Computed values

According to r²SCAN, lunar caustic (R-3c, no. 167) (applied [0001]–[11-20] shear of +3%) has an E(ε) − E(0) of 0.413 meV/atom and a tangential stress of 0.337 GPa. According to PET-OMat-S (machine-learned potential), Cu<sub>2</sub>SiO<sub>4</sub> (I-42d, no. 122) (biaxial ε<sub>∥</sub> = +1.6%, (001) plane) has an E(ε) − E(0) of 2.850 meV/atom and a mean in-plane stress σ<sub>∥</sub> (positive = tensile) of 2.595 GPa. According to HISS, As₂BiCsZn₄ (P4/mmm, #123) (+1% uniaxial strain along [001]) has an E(ε) − E(0) of 0.343 meV/atom and a σ (uniaxial, tension positive) of 0.434 GPa. At the PET-OMat-S (machine-learned potential) level, MgZrN<sub>2</sub> (R-3m, no. 166) (biaxial ε<sub>∥</sub> = -2%, (0001) plane) shows an E(ε) − E(0) of 14.26 meV/atom and a mean in-plane stress σ<sub>∥</sub> (positive = tensile) of -10.04 GPa. According to GGA-PBEsol, InGaBP<sub>3</sub> (P3m1, no. 156) (-3% strain along [0001], no Poisson relaxation) has an E(ε) − E(0) of 12.17 meV/atom and a σ (uniaxial, tension positive) of -6.973 GPa. According to rVV10, Ga<sub>3</sub>Al<sub>3</sub>TeSe<sub>2</sub>S<sub>3</sub> (P31m, no. 157) (biaxial ε<sub>∥</sub> = +1%, (0001) plane) has an E(ε) − E(0) of 1.600 meV/atom and a mean in-plane stress σ<sub>∥</sub> (positive = tensile) of 1.009 GPa. According to LDA, GaAlS<sub>2</sub>Se (Cm, no. 8) (uniaxial strain ε = -1.2% along [010]) has an E(ε) − E(0) of 1.053 meV/atom and a σ (uniaxial, tension positive) of -1.193 GPa. At the GGA-PBEsol level, Cd<sub>2</sub>Zn<sub>3</sub>S<sub>2</sub>Se<sub>3</sub> (R3m, no. 160) ((11-20) biaxial strain, ε<sub>∥</sub> = +2%, ε<sub>⊥</sub> = 0) shows an E(ε) − E(0) of 8.140 meV/atom and a mean in-plane stress σ<sub>∥</sub> (positive = tensile) of 2.689 GPa. According to vdW-DF2, rock salt lead monoselenide (Fm-3m, no. 225) (biaxial ε<sub>∥</sub> = +2.4%, (110) plane) has an E(ε) − E(0) of 8.602 meV/atom and a mean in-plane stress σ<sub>∥</sub> (positive = tensile) of 1.700 GPa. According to r2SCAN+D4, Ga<sub>4</sub>BAs<sub>5</sub> (R3m, no. 160) (uniaxial strain ε = +0.5% along [11-20]) has an E(ε) − E(0) of 0.208 meV/atom and a σ (uniaxial, tension positive) of 0.638 GPa. At the r2SCAN+rVV10 level, molybdic oxide-II (biaxial ε<sub>∥</sub> = +3%, (001) plane) shows an E(ε) − E(0) of 13.83 meV/atom and a mean in-plane stress σ<sub>∥</sub> (positive = tensile) of 5.602 GPa. At the LDA level, cubic aluminium nitride (F-43m, no. 216) (biaxial ε<sub>∥</sub> = +2%, (001) plane) shows an E(ε) − E(0) of 6.798 meV/atom and a mean in-plane stress σ<sub>∥</sub> (positive = tensile) of 5.195 GPa. At the PET-MAD-S 1.6 (machine-learned potential) level, enargite-type copper(I) tetrathiophosphate ((001) biaxial strain, ε<sub>∥</sub> = +1.6%, ε<sub>⊥</sub> = 0) shows an E(ε) − E(0) of 4.903 meV/atom and a mean in-plane stress σ<sub>∥</sub> (positive = tensile) of 2.789 GPa. At the rVV10 level, 1T-SnSe2 (P-3m1) (+4.5% shear strain between [11-20] and [1-100]) shows an E(ε) − E(0) of 5.476 meV/atom and a tangential stress of 1.443 GPa. At the r²SCAN level, B4N2PAs (R3m) (-0.5% uniaxial strain along [0001]) shows an E(ε) − E(0) of 0.418 meV/atom and a σ (uniaxial, tension positive) of -2.915 GPa. According to GGA-PBEsol, SiGe (R-3m) (+2% biaxial strain in the (11-20) plane) has an E(ε) − E(0) of 9.491 meV/atom and a mean in-plane stress σ<sub>∥</sub> (positive = tensile) of 3.470 GPa.